First-principles data

methylated amorphous SiO₂ with 2.8 × 10¹⁴ Si-CH₃/cm² and 1.4 × 10¹⁴ OH/cm² (SiOCH model), (dimethylamino)dimethyl(3,3,3-trifluoropropyl)silane adsorbed, cell footprint 1.45 nm² | transition-state theory on rev-vdW-DF2//r2SCAN+rVV10 (remark: not checked against measurements; one patch of a glass that a learned potential made; the slab may have a lower form) | Arrhenius activation energy Ea,des for desorption of the intact molecule, T = 250 °C 0.78 eV | log10 of the molecular desorption rate constant in s⁻¹ at 150 °C 9.5 | log10 of the molecular desorption rate constant in s⁻¹ at 250 °C 11.3 | log10 of the molecular desorption rate constant in s⁻¹ at 350 °C 12.5